Calculations on Cu replacing Ga in CuAu-I AlAs$_{2}$Ga (alloy with ordered site occupancies) with DD-RSH-CAM yield a distance from the Cu atom to its nearest neighbour, As (charge 0) of 2.43 Å, a displacement of the Cu atom from the lattice site (charge 0) of 0.05 Å, a distance from the Cu atom to its nearest neighbour, As (charge -1) of 2.44 Å, a displacement of the Cu atom from the lattice site (charge -1) of 0.01 Å, a distance from the Cu atom to its nearest neighbour, As (charge -2) of 2.40 Å and a displacement of the Cu atom from the lattice site (charge -2) of 0.01 Å.